When a (112̄0)-oriented surface of rhombohedral ScHf₂NbCo₈ (R3m) (treated as non-magnetic) is calculated with PBEsol, the surface energy is 2.74 J/m^2.